As measured, FeCo (phase not stated) has a density of 8.3 g/cm³ (Permendur, nominal 50% Co). When FeCo (Cmmm) is calculated with DFT-PBEsol, the lattice constant a is 2.783 Å, the lattice constant b is 3.982 Å, the lattice constant c is 3.943 Å, the density is 8.725 g/cm³, the mean distance to the nearest neighbour is 2.413 Å and the shortest distance between two atoms is 2.413 Å.

We ran DFT-PBE on Sc2SeTe2 (P-6m2) and found that its lattice constant a is 4.363 Å and its lattice constant c is 9.369 Å.

When Ti2NbCo9 (Cmmm) is calculated with DFT-r2SCAN, the lattice constant a is 5.037 Å, the lattice constant b is 15.11 Å and the lattice constant c is 3.562 Å.

We ran DFT-PBE on Si4CGe3 (Pm) and found that its lattice constant a is 6.501 Å, its lattice constant b is 3.767 Å and its lattice constant c is 12.36 Å.

We ran DFT-PBE on Mg2STe (Cm) and found that its lattice constant a is 15.81 Å, its lattice constant b is 4.338 Å, its lattice constant c is 7.456 Å, its density is 3.065 g/cm³, its mean distance to the nearest neighbour is 2.563 Å and its β of the conventional cell is 118.1 °.

When Al4P3As (Cm) is calculated with DFT-PBEsol, the lattice constant a is 12.96 Å, the lattice constant b is 3.909 Å, the lattice constant c is 6.768 Å, the density is 2.712 g/cm³, the mean distance to the nearest neighbour is 2.379 Å and the β of the conventional cell is 100.0 °.

When a sheet of Ta2PtS2Se4 is calculated with DFT-PBE, the lattice constant a is 3.353 Å, the lattice constant b is 9.529 Å, the mean distance to the nearest neighbour is 2.487 Å, the height between the outermost atoms is 3.731 Å and the mean distance from Pt to its 4 nearest neighbours is 2.444 Å.

When Be4HfTi3Si4 (P2/m) is calculated with DFT-PBEsol, the lattice constant a is 6.356 Å, the lattice constant b is 3.668 Å and the lattice constant c is 6.576 Å.

In experiments on HfTiO4 (Pbcn), the density is 7.21 g/cm³. We ran DFT (LDA) on HfTiO4 (hafnium titanate) (I-4m2) and found that its lattice constant a is 3.854 Å, its lattice constant c is 9.965 Å, its density is 6.515 g/cm³, its mean distance to the nearest neighbour is 1.963 Å and its shortest distance between two atoms is 1.952 Å.

We ran DFT-r2SCAN on a substitutional F impurity at the O site (site 2 of 4) in BaSrTi2O6 (BST 50/50) (Amm2) (F doping level: 8.33%) and found that its lattice constant a is 3.951 Å, its lattice constant b is 8.018 Å, its lattice constant c is 7.916 Å, its mean distance from the doped site to its 2 nearest neighbours is 2.123 Å and its change in volume per atom is 0.715 %.

When PtZrSi2 (Pmn2_1) is calculated with DFT-PBEsol, the lattice constant a is 4.064 Å, the lattice constant b is 5.750 Å and the lattice constant c is 5.296 Å.

We ran DFT-PBE on a substitutional O impurity at the N site in BaNa4N2 (Fddd) (1/8 substitution) and found that its lattice constant a is 6.450 Å, its lattice constant b is 6.454 Å, its lattice constant c is 30.18 Å, its mean distance from the doped site to its 2 nearest neighbours is 2.237 Å and its change in volume per atom is -0.035 %.

We ran DFT-PBEsol on Al5GaP6 (Pm) and found that its lattice constant a is 6.697 Å, its lattice constant b is 3.866 Å and its lattice constant c is 9.462 Å.

We ran DFT-PBE on HgCdAsI (R3m) and found that its lattice constant a is 4.591 Å and its lattice constant c is 23.23 Å.

When Zr3HfN4 (Pm-3m) is calculated with DFT-PBEsol, the lattice constant a is 4.539 Å.

When F substituting for O in IrO2 (P42/mnm) (1 in 16) is calculated with DFT-r2SCAN, the lattice constant a is 4.526 Å, the lattice constant c is 3.187 Å, the mean distance from the doped site to its 3 nearest neighbours is 2.087 Å and the change in volume per atom is 1.106 %.